formula; symmetry; case; functional; remark; result
gaseous TiF4(AsH3); -; -; PBE0-D3(BJ); -; "dipole moment 2.89 D; energy of the highest-lying occupied molecular orbital -8.68 eV; computed ε_LUMO − ε_HOMO 6.01 eV; zero-point vibrational energy (ZPVE) 86.7 kJ/mol; standard absolute molar entropy, 298 K 412 J/(mol K); harmonic frequency of the strongest IR band 785 cm⁻¹"
reactant complex of the gas-phase ligand exchange WH2Cp2 + AlH3 → WH3Cp + AlH2Cp; -; S = 0; PBE0-D3(BJ)//ωB97X-D3(BJ); "not checked against measurements; strong spin-orbit coupling is left out"; enthalpy relative to the separated reactants at 298 K -102.0 kJ/mol
the gas-phase dissociative ionization e⁻ + AlH(OMe)2 → Al(OMe)2⁺ + H + 2 e⁻; -; -; r²SCAN-D4//ωB97X-D3(BJ); not checked against measurements; thermochemical reaction threshold ΔE(0 K) 10.46 eV
Si dangling bond back-bonded to three Si atoms near the Si2N2O/Si(001) interface; -; 1.0 Å into the Si from interface 2, total charge +1, reaction: Si-H + H in a bond of the channel → bare Si + H2; HISS; "one path at one site in one model; the H2 is bound to the site; the same calculation in HSE06 missed its lab check"; energy of the transition state relative to the final state 0.37 eV
ZnO; -; Zn–N complex (Zn_i–N_O), defect charge +2, electron spin 1/2, point symmetry ~C1; DD-PBE0 on HSE06 geometries; -; "total spin-up minus spin-down population of the N atoms 0.72 electrons; total spin-up minus spin-down population of the O atoms 0.19 electrons; total spin-up minus spin-down population of the Zn atoms 0.09 electrons"
Sc2Ni2Sn; P4/mbm; r2SCAN structure; r²SCAN + Boltzmann transport with a constant relaxation time; "this method missed its lab check on Hall coefficients for a constant mean free path; the mean Hall coefficient's sign depends on the scattering that is assumed; so anisotropic that a polycrystal's value can lie far from the mean"; "initial slope dρ_H/dB of the ordinary Hall resistivity for B ∥ a at 295 K (negative if electron-like) 1.79 ×10⁻¹⁰ m³/C; R_H (ordinary, B → 0, B ∥ c, T = 295 K, negative if electron-like) -2.39 ×10⁻¹⁰ m³/C; low-field ordinary Hall constant at 295 K, averaged over field directions (positive if hole-like) 0.396 ×10⁻¹⁰ m³/C"
dissociative ionization of gaseous GeCl2(C2H4) to GeCl2⁺ + C2H4 + 2e⁻ by electron impact; -; -; r²SCAN-D4//ωB97X-D3(BJ); not checked against measurements; thermochemical reaction threshold ΔE(0 K) 10.29 eV
layered hexagonal (held flat) GaN with Ca on 4.17% of the cation sites and Ti on 4.17% of the cation sites; -; stress-free, one quasi-random Ga44Ca2Ti2N48 cell; DFT-LDA; not checked against measurements; "unit-cell parameter a 3.315 angstrom; cell parameter c 4.627 angstrom"